DFT results

According to DFT-r2SCAN, the (100) surface of YbCu4Cd in F-43m (ending in half a plane of Cd over 2 Cu) has an out-of-plane displacement of outer cadmium atoms (positive away from the slab centre) of -0.18 angstrom.
At the r2SCAN+U level, the (1 1 1) face of FeBiCa2O6 in C2/m (outermost layer O, subsurface O and O) shows an out-of-plane displacement of outer oxygen atoms (positive away from the slab centre) of -0.20 angstrom.
According to r2SCAN+rVV10, the (1 0 0) face of Bi2BaO4 in C2/m (outermost layer Bi, subsurface O) has an out-of-plane displacement of outer bismuth atoms (positive away from the slab centre) of 0.01 angstrom.
At the DFT-r2SCAN level, the (100) surface of InGa7O12 in P-1 (ending in O over Ga, O and Ga) shows an out-of-plane displacement of outer oxygen atoms (positive away from the slab centre) of 0.06 angstrom.